| Compound | Functional | Remark | Total dielectric constant (electronic + ionic) |
|---|---|---|---|
| amorphous In₀.₆₅Zn₀.₂₈Ga₀.₀₇O₁.₃₆ | r²SCAN | a learned potential made the glass | 14.9 |
| amorphous Al₀.₅₃Si₀.₂₅B₀.₂₂OxNy (N/(N+O) = 0.16) | r²SCAN | a learned potential made the glass | 6.83 |
| amorphous Ge29Si13Te42Se16 | r²SCAN | a learned potential made the glass | 18.2 |
| amorphous Y₂O₃/La₂O₃-doped HfO₂ (9.2 mol% Y₂O₃ and 6.4 mol% La₂O₃) | r²SCAN | a learned potential made the glass | 19.1 |